the aqueous conversion of [Y(OH)(H2O)7]²⁺ (dodecahedral, singlet) to [Y(OH)(H2O)8]²⁺ (tricapped trigonal prismatic, singlet) (balanced by liquid water) was studied in ωB97M-V/SMD//B3LYP-D4 with 12 explicit outer waters and a learned potential's vibrations (remark: not checked against measurements; unsure by about 10 kJ/mol), where its Gibbs energy change under standard-state conditions at 25 °C equals 16.0 kJ/mol.
Within PBE0-D3(BJ)/SMD//B3LYP-D4 with no outer waters, the aqueous conversion of [Sr(C5H7O2)(H2O)6]⁺ (dodecahedral, singlet, ligand bound by 2 carbonyl O) to [Sr(C5H7O2)(H2O)7]⁺ (tricapped trigonal prismatic, singlet, ligand bound by 2 carbonyl O) (balanced by liquid water; ligand, in any protonation state: acetylacetonate) (remark: not checked against measurements) is found to have a Gibbs energy change under standard-state conditions at 25 °C of 12.1 kJ/mol.
the aqueous conversion of [Mn(NH2OH)(H2O)5]²⁺ (octahedral, sextet, ligand bound by 1 O on N, protonated at amine N) to [Mn(NH2OH)(H2O)5]²⁺ (octahedral, sextet, ligand bound by 1 O on NH, protonated at coordinated O on N) (ligand, in any protonation state: hydroxylamine) was studied in PBE0-D3(BJ)/SMD//B3LYP-D4 with no outer waters (remark: not checked against measurements), where its Gibbs energy change under standard-state conditions at 25 °C equals 11.7 kJ/mol.
Within PBE0-D3(BJ)/SMD//B3LYP-D4 with no outer waters, the aqueous conversion of [Al(C6H8N3O2)(H2O)3]²⁺ (octahedral, singlet, ligand bound by 1 amine N, 1 carboxyl O and 1 ring N, protonated at ring N) to [Al(C6H10N3O2)(OH)2(H2O)2]²⁺ (trigonal bipyramidal, singlet, ligand bound by 1 carboxyl O, protonated at amine N and ring N ×2) (balanced by liquid water; ligand, in any protonation state: L-histidinate) (remark: not checked against measurements) is found to have a Gibbs energy change under standard-state conditions at 25 °C of 2.5 kJ/mol.